Computed values

HSE06 at r2SCAN's lattice predicts that a Ga–C defect pair (Ga_{Al}–C_{Al}) in α-aluminum oxide (charge +3, C1 symmetry, local vibrational mode: the 2nd highest of 3) (remark: its lab check passed, but had no case like this) has a harm. freq. of 1425 cm-1.
r2SCAN+rVV10 predicts that a gain peak (mostly the symmetric C-H stretch of CH3 bonded to Si) in the infrared difference spectrum (after less before, reacting groups only, field normal to the surface, 20 cm-1 line width) of the step SiH3CH3(g) → SiH3* + CH3* (at two bonded surface atoms (bare Si and bare Si)) on otherwise H-saturated Si(110) surface (simulation cell of 1.3 nm²) (remark: the product may have lower forms) has a harm. freq. of 3016 cm-1.